DFT results

According to DFT-r2SCAN, the V-Fe-Pt compound V3FePt12 (P4/mmm) has a Fe-site μ_spin magnitude (incl. SOC) of 3.60 Bohr magnetons and a total spin mag. moment incl. SO coupling of 8.98 μB per formula unit.